Within DFT-r2SCAN, the (210) surface of CaPtSi (P213) is found to have a work function of 3.91 eV.
Within DFT-r2SCAN, the (110) surface of ScPt2Si (Cmcm) is found to have a work function of 3.07 eV.